SOGGA predicts that Ni substituting for Cu in Y2AuCuSi2 (space group P-6m2) (1 in 4) has a substitutional energy of -0.42 eV.
In the lab, TaN (hexagonal) shows a formation enthalpy of -251 kJ/mol (298 K). HSE06 hybrid DFT predicts that TaN (space group I4₁md) has an E_f of -1.25 eV/atom.
vdW-DF-C09 gives yttrium incorporated on the scandium sublattice in LuScO₃ (space group P6₃/mmc) (1-in-6 replacement) (remark: doubtful: it includes the strain energy of another functional's geometry) a substitutional energy of 0.54 eV.
r2SCAN meta-GGA predicts that Fe substituting for Pd in TiPd2 (space group I4/mmm) (1 in 18) has a mean density of states in a window of roughly ±0.4 eV centred on EF of 0.639 states/eV per atom, a spin polarization near the Fermi level of -9.31 %, a net spin magnetization integrated over the cell of 2.871 μ_B and a largest atomic spin magnetic moment of 3.075 μ_B.
SevenNet-0 (machine-learned potential) predicts that mercury incorporated on the gallium sublattice in D03 Fe₃Ga (space group Fm-3m) (1-in-8 replacement) has a substitutional energy of 2.21 eV.
PBEsol+U gives NiBi2PtO6 (space group R3) a largest atomic spin magnetic moment of 1.720 μ_B.
HSE03 gives La substituting for Sc (7-fold site) in Sc4Ir3 (space group R-3m) (1 in 16) a mean density of states in a window of roughly ±0.4 eV centred on EF of 0.443 states/eV per atom.
r²SCAN+D4 predicts that an atomically thin sheet of InSb₃STe₅ (space group Cm) (1-layer) (remark: doubtful) has a conduction band minimum below the vacuum level of 4.60 eV.
HSE06 hybrid DFT predicts that HfZrMoN₃ (space group P6₃mc) has a mean density of states in a window of roughly ±0.4 eV centred on EF of 0.383 states/eV per atom.
RPA@r²SCAN predicts that Zr₄Ru₃Rh (space group Amm2) has an E_f of -0.59 eV/atom.
HSE06 hybrid DFT gives a neutral S vacancy (next to 1 Hg and 5 Mg) in Mg3HgS4 (space group Cmmm) (32-atom cell) a calculated largest spacing between adjacent energy levels near the Fermi level of 1.828 eV and a calculated energy gap between occupied and unoccupied states of 1.828 eV.
r2SCAN meta-GGA predicts that the (100) facet of Hf₂TiGa₂ (space group P4/mbm) (6.9 Å thick film) has a work function φ of 4.02 eV.